compound  symmetry  system  theory  remark  result
α-cristobalite SiO2(101) with 4.9 single silanols per nm²  -  band of the bend of OH bonded to Si (the 3rd highest in wavenumber of 3 such; 3 modes per cell) at the reacting site before the step Hf-O-H* + HfCl4 → Hf-O-HfCl3* + HCl (earlier: HfCl4 binds at O-H and loses Cl as HCl, then H2O replaces the grafted group's Cl with OH, releasing HCl (three times)), 1.6 nm² cell  PBEsol  not checked against measurements; less sure, as it couples to atoms that were held  infrared intensity (per cell, field normal to the surface) 110 km/mol
the gas-phase dissociative electron attachment e⁻ + OsS3 → OsS2⁻ + S  -  -  PBE0-D3(BJ)//ωB97X-D3(BJ)  not checked against measurements; includes a large, rough spin-orbit shift  thermochemical threshold energy at 0 K 2.00 eV
tetragonal molybdenum disilicide  -  Ir_Mo center  r2SCAN  not checked against measurements  lowest principal value of the elastic dipole (positive if it expands the crystal) -5.9 eV; middle principal value of the elastic dipole (positive if it expands the crystal) 1.1 eV; highest principal value of the elastic dipole (positive if it expands the crystal) 1.1 eV
HfSi2  Cmcm  jump of one host Hf atom into a neighboring Hf vacancy, 3.64 Å jump with fractional vector 0, 0, -1  r2SCAN  not checked against measurements; another atom leaves its site on the way  energy barrier 5.53 eV
gaseous tetrakis(tert-butoxo)tin (Sn(OtBu)4)  -  Sn atom (bonded to 4 O), isolated gas-phase molecule  RPBE ΔSCF on r2SCAN+rVV10 geometries  its calibration, in a metal, may not carry over  core-level Sn 3d5/2 binding energy (from the vacuum level, calibrated to one measured line) 491.95 eV
amorphous InGaZnO4 with 6.9 OH per nm²  -  band of the O-H stretch of OH bonded to Ga (one mode per cell), 1.2 nm² cell  rev-vdW-DF2  such values missed their lab check in r2SCAN+rVV10; one small patch, and a learned potential made the glass  harmonic wavenumber 3673 cm-1
polar orthorhombic (Pca21) Hf0.5Zr0.5O2 with Ce on 6.25% of the cation sites  -  (001) film at -1% biaxial strain, one quasi-random Hf15Zr15Ce2O64 cell, uniform polarization reversal through the tetragonal structure  r2SCAN+rVV10  this method missed its lab check; real films switch at far lower fields  intrinsic coercive field from the path's steepest slope (forward) 12.6 MV/cm; intrinsic coercive field from the path's steepest slope (backward) 12.1 MV/cm
C-type yttrium oxide  -  V_Y center, charge -2, spin 1/2, on the Y site with 6 O at a mean 2.28 Å, about C1 symmetry, nucleus: Y with 6 O at 2.20 to 2.37 Å, 2.29 Å from the atom with the most spin  HSE06  this charge is never the stable one  net spin on the atom (in its Voronoi cell) -0.009 electrons; net s spin on the atom (in its PAW sphere) -0.002 electrons; net p spin on the atom (in its PAW sphere) -0.005 electrons; net d spin on the atom (in its PAW sphere) -0.011 electrons; net f spin on the atom (in its PAW sphere) 0.001 electrons
ruthenium aluminide (RuAl)  Pm-3m, no. 221  Sb_Ru center  RPBE + defect scattering theory  not checked against measurements  residual resistivity in the dilute limit 8.57 μΩ cm per at.%
reorganized form of the bare monoclinic HfO2 (001) facet after HF adsorption to a coverage of 11.4 nm⁻²  -  periodic surface cell, 1.05 nm² in area  r2SCAN+rVV10  a rebuilt layer, which a real surface needn't reach  mean Bader charge before the modification (surface Hf bonded to 2 F of the added atoms) 2.66 e; mean Bader charge after the modification (surface Hf bonded to 2 F of the added atoms) 2.79 e; mean length of the intact back bonds to O before the modification (surface Hf bonded to 2 F of the added atoms) 2.116 Å; mean length of the intact back bonds to O after the modification (surface Hf bonded to 2 F of the added atoms) 2.184 Å
AlH(CH3)2 + HCl → Al(CH3)2Cl + H2 (gas-phase protonolysis)  -  -  ωB97M-V//ωB97X-D3(BJ)  -  reaction enthalpy at 298 K -160.2 kJ/mol; Gibbs energy of reaction at 100 °C and 1 bar -151.2 kJ/mol; Gibbs energy of reaction at 200 °C and 1 bar -149.0 kJ/mol; Gibbs energy of reaction at 300 °C and 1 bar -146.9 kJ/mol; Gibbs energy of reaction at 400 °C and 1 bar -145.0 kJ/mol
4-layer stack of H-MoTe2 in AbA CaC AbA BcB stacking  -  stacking written from the bottom layer up, anion sites capitalized  rev-vdW-DF2 with spin-orbit coupling  not checked against measurements  share of the conduction band minimum on layer 1 from the bottom 17 %; share of the conduction band minimum on layer 2 from the bottom 48 %; share of the conduction band minimum on layer 3 from the bottom 28 %; share of the conduction band minimum on layer 4 from the bottom 7 %